Calculated properties

PBE+D3(BJ) predicts that substitutional phosphorus on the sulfur site (P<sub>S</sub>) in 2H-SnS<sub>2</sub> in P-3m1 (1 in every 18 substituted) has a cell parameter a of 3.692 Å, a c of 5.554 Å, an average nearest-neighbor distance at the 3-coordinate dopant site of 2.593 Å and a ΔV<sub>atom</sub>/V<sub>atom</sub> of -2.566 %.

HSE06@PBE predicts that a sheet of PbSn<sub>3</sub>O<sub>4</sub> in P4mm (3 layers thick) has a calculated bandgap of 1.09 eV.

LDA gives Br_Te in trigonal Ga4TeSeS2 in P3m1, no. 156 (1/4 substitution) (remark: doubtful: it includes the strain energy of another functional's geometry) an energy of substitution of -0.38 eV.

PET-MAD-S 1.6 (machine-learned potential) gives Ba2GaVO6 in Fm-3m a cell volume per atom of 12.3 Å3/atom.

SevenNet-l3i5+D3(BJ) (machine-learned potential) gives a neutral Ta interstitial in Li3TaO4 in Pmn21 (32-atom cell, from the pure elements) a formation energy of 6.01 eV.

SevenNet-0 (machine-learned potential) gives LaYAl<sub>2</sub>O<sub>6</sub> in R32 an E<sub>form</sub> of -3.32 eV/atom.

LDA gives substitutional bromine on the sulfur site (Br<sub>S</sub>) (next to 2 Mo and 1 Zr) in ZrMoS<sub>4</sub> in Pmma (doped with 6.25% bromine) a DOS within ~0.4 eV of E<sub>F</sub> of 0.515 states/eV per atom.

PBE+rVV10L predicts that the (001) facet of face-centered cubic Ir (17.3 Å thick film) (remark: doubtful: it includes the strain energy of another functional's geometry) has an E<sub>surf</sub> of 3.38 J/m2.

PBEsol predicts that the (10-10) surface of MnBi in P63/mmc (11.2 Å film) has a DOS within ~0.2 eV of E<sub>F</sub> of 0.518 states/eV per atom, a near-E<sub>F</sub> spin polarization of -4.91 % and a maximum spin magnetic moment on a single atom of 3.585 μ_B.

PET-OMat-S (machine-learned potential) predicts that the (11-20) surface of MnNiSeTe in P3m1 (7.8 Å film) has an E<sub>surf</sub> of 0.24 J/m2.

HSE06@PBE predicts that the (010) surface of AlInGa4P4As2 in Cm (17.8 Å film) has an electron affinity of 4.13 eV.

PBEsol predicts that the (100) facet of Sc<sub>4</sub>InN<sub>5</sub> in C2/m (9.2 Å thick film) has an E<sub>surf</sub> of 3.31 J/m2.

PBEsol gives the (100) facet of TaNbN in P4/nmm (4.7 Å thick film) an avg. NN distance r<sub>NN</sub> of 2.063 Å, a film thickness measured between the outermost atomic centers of 3.174 Å and a separation of the closest pair of atoms of 1.991 Å.

WC gives Si<sub>3</sub>C in R3m a DOS within ~0.2 eV of E<sub>F</sub> of 0.217 states/eV per atom and an avg. Fermi velocity v<sub>F</sub> of 7.786 10⁵ m/s.

r2SCAN predicts that Cu<sub>3</sub>Sn in P6<sub>3</sub>/mmc has a cell parameter a of 5.512 Å and a c of 4.280 Å.

PBEsol gives I substituting for Se in pyrite-type ZnSe2 in Pa-3 (1 in 16) an energy of substitution of 0.81 eV.

PBE predicts that the (11-20) facet of AgCuZn<sub>3</sub> in P3m1 (6.4 Å thick film) has an avg. NN distance r<sub>NN</sub> of 2.543 Å, a film thickness measured between the outermost atomic centers of 4.489 Å and a separation of the closest pair of atoms of 2.440 Å.

LDA gives the (100) surface of Ga2S3 in Imm2 (3.6 Å film) an avg. NN distance r<sub>NN</sub> of 2.198 Å, a film thickness measured between the outermost atomic centers of 2.559 Å and a separation of the closest pair of atoms of 2.194 Å.

PBE+D3(BJ) predicts that a sheet of Ga<sub>2</sub>TeSe in P6<sub>3</sub>mc (2 layers thick) has a cleavage energy of 0.32 J/m2.

PBE+D3 predicts that substitutional antimony on the lead site (Sb<sub>Pb</sub>) in PbGeO<sub>4</sub> in Cmmm (1 in every 4 substituted) has a calculated HOMO-LUMO gap of 0.000 eV.

PBEsol gives substitutional selenium on the bromine site (Se<sub>Br</sub>) in Ru<sub>2</sub>PS<sub>2</sub>Br in P2<sub>1</sub> (1 in every 4 substituted) (remark: doubtful: it includes the strain energy of another functional's geometry) an energy of substitution of -0.19 eV.

PBE predicts that Be<sub>4</sub>SeS<sub>3</sub> in P-43m has a cell volume per atom of 15.2 Å3/atom.

PBE predicts that the (11-20) facet of MnFeSe<sub>2</sub> in P-3m1 (7.6 Å thick film) has an E<sub>surf</sub> of 0.59 J/m2.

SCAN predicts that Sr<sub>3</sub>As<sub>4</sub> in Fdd2 (remark: doubtful: it includes the strain energy of another functional's geometry) has an E<sub>form</sub> of -1.12 eV/atom.